Computed values

1. hexagonal Ba₅Hg₃Pb₃ (P-6m2, #187): PBE magnetic moment 0.00 μB per atom